Calculated properties

Compound  System  Method  Remark  Result
single Ag-for-Si substitution 2.8 Å deep in the Si/Ti-terminated C54-TiSi2(131) slab  lattice constants ordered a < b < c  r2SCAN+rVV10 on rescaled rev-vdW-DF2 geometries  the same calculation in rev-vdW-DF2 missed its lab check on pure metals  substitution energy of Ag for Si relative to bulk Ag and bulk Si 2.21 eV; segregation energy relative to the equivalent site 4.6 Å below the surface (negative if this site is favored) -0.22 eV
substitutional F impurity at a lattice site 2.3 Å beneath the (10-11) surface of Ru  -  RPBE on rescaled rev-vdW-DF2 geometries  the same calculation in rev-vdW-DF2 missed its lab check on pure metals  incorporation energy of F in place of Ru (F supplied by gaseous HF minus ½ H2, displaced atom going to crystalline Ru) 4.74 eV; segregation energy relative to the equivalent site 4.4 Å below the surface (negative if this site is favored) 0.05 eV
Sn in place of one Ti atom 0.2 Å below the TiN(100) surface  Sn relaxes off the site  BEEF-vdW on rescaled rev-vdW-DF2 geometries  the same calculation in rev-vdW-DF2 missed its lab check on pure metals  substitution energy referenced to solid α-Sn and solid Ti 3.16 eV; segregation energy relative to the equivalent site 4.2 Å below the surface (negative if this site is favored) -3.65 eV
Ta on one N site 2.4 Å below the N-terminated ε-TaN(10-11) surface  Ta shifts off the site during geometry optimization  RPBE on rescaled rev-vdW-DF2 geometries  the same calculation in rev-vdW-DF2 missed its lab check on pure metals; metastable, as a structure with a displaced host atom lies over 1 eV lower  substitution energy E_sub, Ta on N site, μ_Ta = μ(bulk Ta), μ_N = μ(NH3, gas) − 3/2 μ(H2) 7.18 eV
Ir-substituted CoAl(110) (one Al replaced in the terminating Al/Co plane)  -  r2SCAN+rVV10 on rescaled rev-vdW-DF2 geometries  the same calculation in rev-vdW-DF2 missed its lab check on pure metals; the slab may have a lower magnetic state  substitution energy of Ir for Al relative to bulk Ir and bulk Al 1.82 eV; segregation energy relative to the equivalent site 4.1 Å below the surface (negative if this site is favored) -0.87 eV
one Hf atom filling a single Ti vacancy 3.1 Å beneath the Si/Ti-terminated (210) facet of TiSi  b shortest, a longest axis (b < c < a)  RPBE on rescaled rev-vdW-DF2 geometries  the same calculation in rev-vdW-DF2 missed its lab check on pure metals  substitution energy of Hf for Ti relative to bulk Hf and bulk Ti 0.00 eV; segregation energy relative to the equivalent site 5.1 Å below the surface (negative if this site is favored) -0.09 eV
substitutional Hf impurity at a lattice site 4.6 Å beneath the (100) surface of Mo  -  r2SCAN+rVV10 on rescaled rev-vdW-DF2 geometries  the same calculation in rev-vdW-DF2 missed its lab check on pure metals  substitution energy of Hf for Mo relative to bulk Hf and bulk Mo -0.05 eV
Rh in place of one Si atom 4.2 Å below the Si-terminated TaSi2(10-12) surface  -  r2SCAN+rVV10 on rescaled rev-vdW-DF2 geometries  the same calculation in rev-vdW-DF2 missed its lab check on pure metals  substitution energy of Rh for Si relative to bulk Rh and bulk Si 1.26 eV